monoclinic Pd₂Pt₈Rh (C2/m) by PET-OMAD-S (machine-learned potential) → K_0 261 GPa
tetragonal PbZr₂O₂ (I4/mmm), neutral boron interstitial, supercell size: 25 atoms, reference: pure elements by r²SCAN+rVV10 → E_form 0.90 eV
tetragonal RuCs₄O₄ (I4/m), (001) surface plane, 8.8 Å thick by BEEF-vdW (remark: not the ground state) → largest atomic spin magnetic moment 1.327 μ_B
orthorhombic GeO (Pca2₁) by HSE06 → calculated bandgap 2.69 eV
tetragonal ZnPd₄Sc₅ (P4/mmm), (101) surface plane, 9.6 Å thick by r2SCAN → D(E) averaged from about 0.2 eV below to about 0.2 eV above E_F 0.708 states/eV per atom
orthorhombic SiAs₂, sheet, number of layers: 2 by r²SCAN+D3(BJ) → IP 5.30 eV
hexagonal Al₃Co (P6₃/mmc), (0001) surface plane, 3.7 Å thick by BEEF-vdW → net magnetization 0.15 μB per atom
tetragonal Rh₂CeSi₂ (I4/mmm), cobalt substitutional on rhodium, site fraction 1/10 by MACE-MPA-0 (machine-learned potential) → substitutional energy 0.80 eV
monoclinic Sc₃Se₂S₂ (C2/m), (001) surface plane, 12.8 Å thick by PBEsol → γ_surf 0.48 J/m2
monoclinic AlInPSb (Cc) by evGW0@r²SCAN → calculated minimum direct energy gap 1.730 eV
MnPd10 (C2/m), (001) surface, 17.7 Å film by PBEsol → γ_surf 2.03 J/m2
A15 AlNb₃ (Pm-3n), lutetium substitutional on niobium, with 16.7% lutetium by vdW-DF-C09 → D(E) averaged from about 0.4 eV below to about 0.4 eV above E_F 1.178 states/eV per atom
Ca3PdIn3Ge2 (P-62m), (10-10) surface, 6.3 Å film by r2SCAN → mean nearest-neighbor separation 2.893 Å, slab thickness between the outermost nuclei 5.255 Å, minimum nearest-neighbour distance 2.814 Å
monoclinic Hf₄CaSr₃O₁₂ (Pm), hydrogen substitutional on oxygen (site 2 of 8), site fraction 1/24 by r2SCAN → cell parameter a 5.729 Å, cell parameter along the b axis 8.127 Å, c-axis lattice parameter 5.780 Å, average nearest-neighbor distance at the 2-coordinate dopant site 2.159 Å, relative change in mean atomic volume 0.223 %
monoclinic MnMg₁₃ (C2/m) by rMS-RPBEl (remark: not the ground state) → calculated bandgap 0.00 eV
wurtzite ZnS (P63mc) by evGW0@PBEsol → calculated widest DOS gap near the Fermi level E_F 3.327 eV, calculated energy gap between occupied and unoccupied states 3.327 eV; vs experiment: band gap 3.91 eV (2H, 2 K, gap at Gamma)